First-principles data

GGA-PBEsol predicts that Li2HgSiSe4 in Pmn21 has a strong-absorption onset (α = 10 μm⁻¹) of 2.271 eV, a reflectance at 589 nm of 28.46 %, a n(589 nm) of 3.261, an optical constant k at λ = 589 nm of 0.278, a n(193 nm) of 2.133 and an optical constant k at λ = 193 nm of 1.722.